ωB97M-V//ωB97X-D3(BJ) run on the gas-phase ion-pair formation e⁻ + SnF4(PH3) → SnF3(PH3)⁺ + F⁻ + e⁻ (remark: not checked against measurements) finished: thermochemical onset at 0 K = 9.04 eV
r2SCAN run on InGaZnO4 (amorphous, low density, 5.53 g/cm³), O atom (neighbours Ga at 1.82 Å (which has 4 O), Zn at 1.96 Å (4 O), In at 2.05 Å (5 O)), pristine, quenched model 2 (remark: not checked against measurements; a learned potential made the glass) finished: ΔEB(O 1s, initial state) with respect to the pristine-film O average = 0.17 eV
r2SCAN run on amorphous form of Ga2O3, O atom (bonded to 3 Ga; 2.46 Å from the defect) at an O vacancy holding one H (charge -1; as H on metal; the missing O was bonded to 4 Ga; nearest metals Ga at 1.9 Å, Ga at 2.1 Å, Ga at 2.2 Å, Ga at 2.3 Å and Ga at 3.2 Å) (remark: such values missed their lab check; a learned potential made the glass; metals trap two of the electrons, and in HSE06 such forms are almost never as stable as charge +1) finished: ¹⁷O quadrupole coupling constant (C_Q) = 6.13 MHz, electric field gradient asymmetry parameter = 0.50
a collision-limit estimate on ωB97M(2)//PBE0-D3(BJ) run on the gas-phase reaction GeCl3(OSiH3) → GeCl3 + OSiH3 (remark: not checked against measurements) finished: upper-limit estimate of log10(k∞ / s⁻¹) at T = 200 °C = -29.5, upper-limit estimate of log10(k∞ / s⁻¹) at T = 300 °C = -21.1, upper-limit estimate of log10(k∞ / s⁻¹) at T = 400 °C = -15.2
r2SCAN run on 4H-SiC, carbon divacancy (Vac_{C}–Vac_{C}), on a hexagonal C lattice site and a quasi-cubic C lattice site, respectively, total spin moment 1 μB in the +3 charge state and 0 μB in the +2 charge state (remark: the pair isn't bound at some charges; one vibration describes it poorly; such values missed their lab check) finished: S (q = +3, from the q = +2 geometry) = 23, accepting-mode phonon energy ħΩ for charge state +3, along the +3/+2 configuration coordinate = 23 meV, S (q = +2, from the q = +3 geometry) = 12, accepting-mode phonon energy ħΩ for charge state +2, along the +3/+2 configuration coordinate = 41 meV
r2SCAN ΔSCF on r2SCAN+rVV10 geometries run on α-cristobalite SiO2(101) slab with single (Q3) silanols at a coverage of 4.9 nm⁻², Mo atom (in Cl3HMo; bonded to H and 3 Cl, and to O of the surface) of the adsorbed product of the step O-MoCl4* + AlHMe2 → O-MoHCl3* + AlMe2Cl (earlier: MoCl5 binds at O-H and loses Cl as HCl), at a coverage of 0.61/nm² (remark: not checked against measurements; the product may have lower forms; about the mean of a spin-split line; functionals disagree widely; less sure for a transition metal in a compound) finished: initial-state part of the Mo 3d5/2 shift (relative to Mo bonded to 6 C in gaseous hexacarbonylmolybdenum) = 3.49 eV
ωB97M-V/SMD//B3LYP-D4 with no outer waters run on the aqueous equilibrium [Ru(H2O)6]³⁺ + C2H3O3⁻ ⇌ [Ru(C2H3O3)(H2O)4]²⁺ + 2 H2O, ligand, in any protonation state: glycolate (remark: this method missed its lab check; the method's mean absolute error on like measurements is 8.1 log units) finished: log K for binding at 25 °C = 14.1, standard free energy of reaction (ΔG°_r, 25 °C) = -80.4 kJ mol⁻¹
PBE0-D3(BJ)//ωB97X-D3(BJ) run on gas-phase reaction e + BN → N⁺ + B + 2e, parent molecule: boron mononitride (remark: not checked against measurements) finished: thermochemical onset at 0 K = 19.41 eV
RPBE run on SiH2 on Ir(111) with one fcc-hollow O per four surface Ir atoms in a (2×2) arrangement, non-dissociative adsorption, θ = 0.98 nm⁻² (remark: not checked against measurements; at best metastable, as a reacted form is lower in r2SCAN+rVV10; a bond of the surface opens) finished: binding energy to the surface (negative if bound) = -3.72 eV
rev-vdW-DF2 run on the reaction SiBrCl* → SiCl* + Br* on Si-terminated C49-TiSi2(021) (axes a < c < b) (remark: not checked against measurements) finished: reaction energy at infinite separation of the adsorbed species = -0.79 eV
transition-state theory on optB88-vdW//r2SCAN+rVV10 run on amorphous Al2O3 with 7.2 OH per nm², reaction O-H* + MoCl5 → O-MoCl4* + HCl at a full inhibitor layer of 1,2,4-triazole (bound by triazole + OH* → C2H2N3* + H2O; 2.7 per nm²), less one molecule per cell,, 1.11 nm² cell, gas at 10 Pa (remark: not checked against measurements; one patch of a glass that a learned potential made; the slab has a lower form; with estimated vibrations) finished: Arrhenius activation energy for reaction from the adsorbed state (400 °C) = 0.53 eV, log10 of the surface reaction rate constant relative to the adsorbed state, k in s⁻¹, T = 400 °C = 9.2, log10 kr (reverse reaction, kr in s⁻¹) at 400 °C = 7.9, log10 of the reactive uptake coefficient at 400 °C = 0.0
r2SCAN run on wurtzite GaN (P63mc, no. 186), complex formed by substitutional lithium on the gallium site and substitutional silicon on the gallium site (Li_{Ga}–Si_{Ga}), charge -1, Cs symmetry, local vibrational mode: the 5th highest of 5 found about its light atoms, in a phonon gap (remark: its lab check passed, but had no case like this; further local modes may be missing) finished: harmonic vibrational wavenumber = 400 cm⁻¹, harmonic vibrational frequency with silicon-30 substituted for the defect's silicon-28 atom = 394 cm⁻¹
HSE06 on r2SCAN+rVV10 geometries run on calcium replacing hafnium paired with a vacancy of oxygen at the 180-degree domain wall on (010) in polar orthorhombic (Pca21) Hf0.5Zr0.5O2, with the tetragonal pattern reversed and the polar layers in register, which is locally Pbca, cations ordered in planes that alternate along c, charge 0, defect at (0, 0, 0) and (0.25, -0.25, 0.25) of the non-polar parent's cell, 3-fold O site, one defect per 53 Å² of wall (remark: not checked against measurements) finished: defect–domain-wall binding energy (positive = attractive) = 0.085 eV, magnitude of ΔE between the domains on either side of the wall = 0.000 eV
RPBE//rev-vdW-DF2 run on decomposition of surface-bound COOH to surface-bound COH and oxygen adatom on Ru(0001) (remark: not checked against measurements) finished: reaction energy at infinite separation of the adsorbed species = -0.57 eV
optB86b-vdW run on two-layer PtS2 with antiparallel alignment and atomic planes ordered AbC AcB from bottom to top, with -2% biaxial strain applied, stacking notation starts at the bottom, capitals mark anions (remark: not checked against measurements; sensitive to the choice of valence shells) finished: d_int (distance between the layers' facing atomic planes) = 2.871 Å
a mean-field microkinetic model on RPBE//rev-vdW-DF2 (worse than guessing on published processes) run on NiSi film grown by thermal ALD from sequential NiCl2 and SiH3N(CH3)2 exposures, in that order, on Ni/Si-terminated NiSi(111), doses: 10 Pa for 2 s then 100 Pa for 10 s, with 5 s purges (remark: this model missed its lab check; growth from the precursor alone may be false; some by-products' volatility is assumed; saturation is unsure, as dense layers rebuild the surface; self-limited growth, off the film's composition) finished: net per-cycle Ni growth at 200 °C = 0.55 atoms/nm², net per-cycle Si growth at 200 °C = 0.21 atoms/nm²
RPBE//PBE0-D3(BJ) run on the gas-phase reaction Al(N(CH3)2)2F → AlH(N(CH3)2)F + CH3NCH2 (remark: the same calculation in ωB97M-V missed its lab check on main-group barriers) finished: ΔH‡(298 K), single step = 154.1 kJ mol⁻¹
LAK on r2SCAN geometries run on SiC (polytype 3C, space group F-43m, dopant Te, C-site dopant occupancy 6.25%, concentration 3.0×10²¹ cm⁻³), neutral dopants in a periodic supercell, undoped r2SCAN lattice parameters, without SOC (remark: the same calculation in HSE06 missed its lab check) finished: calculated ΔEg (undoped host, same electron density, jellium background) = -0.204 eV, m*_opt (undoped host + jellium, same electron concentration) = 0.457 m₀, unscreened ħω_p (undoped host, same electron count, jellium background) = 4.27 eV
rev-vdW-DF2 run on SiClI(a) → SiI(a) + Cl(a) on the Si-terminated (111) face of CoSi2 (remark: not checked against measurements) finished: reaction energy at infinite separation of the adsorbed species = 0.01 eV
r2SCAN-D4//ωB97X-D3(BJ) run on gas-phase protolysis Ru(EtCp)(dmpd) + HI → Ru(EtCp)I + Hdmpd, Hdmpd: 2,4-dimethyl-1,3-pentadiene, dmpd: 2,4-dimethylpentadienyl (remark: the same calculation in ωB97M-V missed its lab check on transition metals' reaction enthalpies) finished: ΔH of reaction at 298 K = 90.0 kJ mol⁻¹
rev-vdW-DF2 run on C_i (intralayer) in free-standing monolayer 2H-MoTe2 (remark: such values missed their lab check) finished: acceptor ionization energy (0/−) = 1.56 eV, (0/−) CTL below the CBM = -0.45 eV, defect level ε(0/-1) with respect to the vacuum level = -3.52 eV, (−/2−) CTL above the VBM = 1.62 eV, (−/2−) CTL below the CBM = -0.51 eV, defect level ε(-1/-2) with respect to the vacuum level = -3.46 eV
PBE0-D3(BJ)//ωB97X-D3(BJ) run on gas-phase dissociative ionization e⁻ + ZnH(NHtBu) → Zn(NHtBu) + H⁺ + 2 e⁻ (remark: not checked against measurements) finished: thermochemical onset at 0 K = 16.98 eV
ωB97M-V//ωB97X-D3(BJ) run on gas-phase electron-impact dissociative ionization e + SiH3(NSi2H6) → SiH2(NSi2H6)⁺ + H + 2e (remark: not checked against measurements) finished: thermochemical onset at 0 K = 10.40 eV
HSE06 run on cubic Y2O3, substitutional lithium on the yttrium site (Li_{Y}), at the 8a Wyckoff position with 6 O nearest neighbours, average distance 2.28 Å (remark: this charge state isn't settled) finished: nearest-neighbour Li–O distance, charge state +3 = 1.93 Å, Li off-site displacement, q = +3 = 0.82 Å, nearest-neighbour Li–O distance, charge state +2 = 1.98 Å, Li off-site displacement, q = +2 = 0.78 Å, nearest-neighbour Li–O distance, charge state +1 = 1.95 Å, Li off-site displacement, q = +1 = 0.70 Å
r2SCAN+rVV10 run on hexagonal wurtzite ZnO(0001) surface hydroxylated with 5.6 bridge-bonded OH per nm², reaction O-H* + O-ZnEt* → (O)2Zn* + C2H6 (later ligand exchange; following O-H* + ZnEt2 → O-ZnEt* + C2H6; the grafted Zn is bonded to one O and one OH of the surface), 1.08 nm² slab cell (remark: may be largely strain; the polar slab has an unscreened field) finished: ZPE contribution to the reaction energy, taken to the separated products = 0.00 eV
ωB97X-D3(BJ) run on the gas-phase reaction HF + SiCl(OSiH3)3 → HCl + SiF(OSiH3)3, second reactant: a molecular model of a chloride; surface modeled: silica finished: entropy of activation at 298 K and 1 bar (singlet pathway, from separated reactants) = -175.9 J/(mol K), ΔZPE‡ (singlet, relative to separated reactants) = 5.7 kJ mol⁻¹
PBEsol ΔSCF on HSE06 geometries run on Al2SiO5 on (0001) GaN, O atom (bonded to 1 Si at 1.59 Å and 1 Al at 1.74 Å with an angle of 117°; 5.3 Å into the amorphous Al2SiO5 from the interface at the N face (000-1) of GaN) in a stack (remark: atoms' shifts narrowly missed their lab check; one small model of the interface) finished: core-level shift (CLS) of O 1s from its mean binding energy at interior sites of the amorphous Al2SiO5 = -0.91 eV, O 1s XPS shift (initial-state part, referenced to the average peak position inside the amorphous Al2SiO5 film) = -0.93 eV, final-state contribution to the O 1s core-level shift relative to the mean line inside the amorphous Al2SiO5 = 0.02 eV
PBEsol run on SrTiO3 with the perovskite structure, (001) epitaxial film at a biaxial misfit strain of -3%, I4cm phase, pseudocubic axes chosen so that a ≤ b (remark: the same calculation in PBEsol on the r2SCAN+rVV10 structure missed its lab check) finished: ε∞,aa = 6.17, high-frequency dielectric constant along b = 6.17, high-frequency relative permittivity parallel to the c axis = 5.51
PBEsol run on a 3-atom Ti cluster on bare θ-TaN(0001), ending in Ta, lowest flat-lying form finished: shortest Ti-Ti internuclear distance in the cluster = 2.82 Å, shortest bond length to surface Ta = 2.70 Å, cluster net spin magnetic moment from Hirshfeld analysis = 0.0 μ_B, adhesion energy from a single-point free-cluster reference at the supported geometry (positive if bound) = 12.72 eV
binary-encounter-Bethe (BEB) theory on Hartree-Fock orbitals with an ωB97M-V threshold run on gaseous RuCl2(CO)3, name: tricarbonyldichlororuthenium (remark: not checked against measurements; Hartree-Fock's electronic state may differ from DFT's) finished: maximum total electron-impact ionization cross section = 17.8 Å², peak position of the electron-impact ionization cross section = 84 eV
harmonic transition-state theory on optB88-vdW//rev-vdW-DF2 run on decomposition of surface-bound SiHF2 to surface-bound SiHF and fluorine adatom on Mo(111) (remark: the same calculation in rev-vdW-DF2 missed its lab check on barriers) finished: 200 °C forward rate constant, log10(k/s⁻¹) = 9.0, 300 °C forward rate constant, log10(k/s⁻¹) = 9.8, 400 °C forward rate constant, log10(k/s⁻¹) = 10.3, base-10 logarithm of the per-site reverse rate constant in s⁻¹ at 300 °C and unit coverages = 7.9
r2SCAN+rVV10 run on amorphous MgSiO3 network, reaction Mg-O + H2O → Mg-OH + H-O of one molecule with one Mg-O bond, for one 1.91 Å bond chosen for a low-energy transition state, attacked Mg bonded to 5 O, leaving O bonded to 1 Si and 2 Mg at 88° and 170° to that bond (remark: barely checked against measurements; a learned potential made the glass; other bonds change too; probably about 0.2 eV too low, to judge by coupled cluster on molecules; the search is unsure in glasses with a metal; includes the molecule's move from another atom, where it may react more easily; the attacked bond doesn't fully break) finished: ETS − E(lowest state of the molecule beside the bond) = 0.58 eV